Crystal  Case  Method  Remark  Result
Si occupying one C site near the interface between (11-20)-oriented 4H-SiC and its SiO2 overlayer  0.3 Å into the 4H-SiC from interface 2, at a site bonded to 1 O + 3 Si  TASK  one site in one model; a metastable level in HSE06; includes a wider rearrangement of the stack; its depth differs with its charge; the same calculation in HSE06 missed its lab check  position of the -1/-2 charge transition level relative to the valence-band maximum of 4H-SiC 2.52 eV
missing O atom near the interface of Al2O3 with 4H-SiC(0001)  Al2O3/4H-SiC interface #1 (Si-face, (0001)), 2.9 Å on the amorphous Al2O3 side, bonded to 3 Al  DFT-r2SCAN  one site in one model; includes a wider rearrangement of the stack; not converged with the cell's size; a lower structure may be missing; the same calculation in HSE06 missed its lab check  position of the +2/0 charge transition level relative to the valence-band maximum of 4H-SiC 1.31 eV